FeGa₂Sn (space group P4/nmm, no. 129) / DFT (r2SCAN) (remark: the magnetic order is undecided) / net moment: 0.6 μB/atom
CaFeO(AsO₄) (space group P2₁2₁2₁, no. 19), (011)-oriented surface / r2SCAN+U (remark: perhaps lowered by a distortion) / surface energy: 0.9 J/m2
InRhVO₆ (space group Pmmn, no. 59) / DFT (r2SCAN) / density: 5.54 g/cm³ / energy above competing phases: 51 meV/atom / cohesive energy: 5.07 eV/atom / states at Fermi level: 0.10 per eV per atom
GeRu₂O₇ (space group C2/c, no. 15) / r2SCAN+rVV10 / volume: 10 Å³/atom